The band of the bend of OH bonded to Si (2 modes per cell) at the reacting site before the step O-H* + MoO2Cl2 → O-MoO2Cl* + HCl on 2×1-reconstructed (100) face of silicon with each row consisting of identically oriented OH–Si–Si–H dimers (1.2 nm² supercell) was studied in rev-vdW-DF2, where its ω$_{harm}$ (intensity-weighted mean) equals 874 cm-1. The band of the rock of CH3 bonded to Si (mixed with the antisymmetric Si-C stretch of CH3 bonded to Si; the 3rd highest in wavenumber of 3 such; one mode per cell) at the reacting site after the step O-H* + SiMe3Cl → O-SiMe2Cl* + CH4 on OH-terminated amorphous SiO$_2$ (4.1 OH nm⁻²) (1.5 nm² supercell) was studied in r2SCAN+rVV10 (remark: such values missed their lab check in r2SCAN+rVV10; one small patch, and a learned potential made the glass; the product may have lower forms), where its harmonic normal-mode frequency equals 702 cm-1 and its harmonic frequency with H replaced by D equals 551 cm-1.